## C₈H₁₀F₂N₆O₃ [P-1]
r²SCAN+rVV10 results
⟨V_Bader⟩(C): 6.7 Å³
⟨V_Bader⟩(H): 2.9 Å³
⟨V_Bader⟩(O): 17.1 Å³
⟨V_Bader⟩(N): 14.6 Å³
⟨V_Bader⟩(F): 15.3 Å³

## LiCdInSe₃ [Cm]
r²SCAN+rVV10 results
electron effective mass: 0.18 mₑ

## Ba₃In₂Si₂ [Immm]
r2SCAN results
occupation n_3p per Si atom: 3.7
DOS-weighted average of E − EF over occupied Si 3p states: -1.68 eV

## La2Fe [C2/m]
r2SCAN results
occupation n_5d per La atom: 2.4
DOS-weighted average of E − EF over occupied La 5d states: -1.24 eV
occupation n_4f per La atom: 0.1
DOS-weighted average of E − EF over occupied La 4f states: -0.94 eV
occupation n_3d per Fe atom: 6.7
DOS-weighted average of E − EF over occupied Fe 3d states: -2.27 eV

## wurtzite MgO
r2SCAN results
valence-band separation Ev1 − Ev2: 0.28 eV

## Tl₃Mn₂Br₃Cl₄ [Immm]
HSE06 results
largest sphere-integrated Mn moment magnitude: 4.40 μB

## Pt2InSi2 [C2/m]
r2SCAN results
Vzz at the In nucleus: -22.3 ×10²¹ V/m²
ηQ(In): 0.67
magnitude of CQ(In): 416 MHz
highest pure quadrupole resonance frequency of indium: 66.8 MHz
Vzz at the Si nucleus: 2.48 ×10²¹ V/m²
ηQ(Si): 0.01

## In₃Ga₁₁ [Immm]
r2SCAN results
average Bader charge of In: 0.31 e
average Bader charge of Ga: -0.08 e

## Sr₂YRuO₆ [P2₁/c]
r2SCAN results
elastic stiffness constant C44: 69.4 GPa
elastic stiffness constant C55: 62.0 GPa
elastic stiffness constant C66: 92.6 GPa
elastic stiffness constant C15: -3.1 GPa
elastic stiffness constant C25: 2.7 GPa
elastic stiffness constant C35: -1.9 GPa

## Nb2RuPdSn2 [I-42d]
r2SCAN results
E_f: -0.37 eV per atom

## LaMgAg2Au4 [R-3m]
r2SCAN results
colour parameter L*: 85
a* value: 1
b*: 3
C* (CIELAB color): 3

## Co2Pt [Immm]
r2SCAN results
unsigned on-site spin magnetic moment (Co, w/ SOC): 2.08 μB
unsigned on-site spin magnetic moment (Pt, w/ SOC): 0.41 μB
total spin moment (SOC included): 4.31 μB per formula unit

## FeP₄ [P2₁/c]
r2SCAN results
valence-band separation Ev1 − Ev2: 0.00 eV

## Sr₂Pd₆AlP [R-3m]
r2SCAN results
remark: metallic, and in good metals electrons carry most of the heat
Pugh ratio (K/G): 3.84
vl: 4.22 km/s
vt: 1.86 km/s
average elastic wave velocity vm: 2.10 km/s
Debye temp.: 229 K
minimum lattice contribution to the thermal conductivity: 0.59 W/m·K

## GdPt2Si [Pnma], 155Gd Mössbauer spectrum
r2SCAN results
Gd IS (vs. SmPd₃ source): 0.37 mm/s
Gd Mössbauer quadrupole coupling constant e²qQ: -3.87 mm/s
Vzz at the Gd nucleus: -8.78 ×10²¹ V/m²
ηQ(Gd): 0.28

## HfPo [P6₃/mmc]
r2SCAN results
occupation n_5d per Hf atom: 3.3
DOS-weighted average of E − EF over occupied Hf 5d states: -2.63 eV
occupation n_6p per Po atom: 4.2
DOS-weighted average of E − EF over occupied Po 6p states: -4.66 eV